DFT results

Crystal, Case, Functional, Remark, Result
amorphous InGaZnO4 with 6.9 OH per nm², "band of the symmetric Si-Cl stretch of Cl bonded to Si (the 2nd highest in wavenumber of 3 such; one mode per cell) at the reacting site before the step O-H* + O-Si(SiCl3)Cl2* → (O)2Si(SiCl3)Cl* + HCl (earlier: Si2Cl6 binds at O-H and loses Cl as HCl; SiCl3 = trichlorosilyl), 1.2 nm² cell", DFT-PBEsol, "such values missed their lab check in r2SCAN+rVV10; one small patch, and a learned potential made the glass", harm. freq. 439 cm⁻¹
AlH2 adsorbed on the Al/Ru termination of RuAl(110), -, optB88-vdW//rev-vdW-DF2, the same calculation in rev-vdW-DF2 missed its lab check, "E_form (ref. Al(s), H2(g)) -1.84 eV"
tetragonal GeO2, "Ru_Ge center, total magnetic moment 2 μB for q = 0 and 1 μB for q = -1", DFT-HSE06, -, acceptor ionization energy (-/0) 2.91 eV; charge-state transition level (-/0) under the CBM 0.87 eV
W substituting for Ni at the Σ5 (210)[001] symmetric tilt grain boundary in NiAl with the CsCl structure, one segregated atom for every 0.73 nm² of boundary, DFT-PBEsol, not checked against measurements, "Rice-Wang change in cleavage work per impurity atom (negative when embrittling), impurity left in place on cleavage 0.40 eV"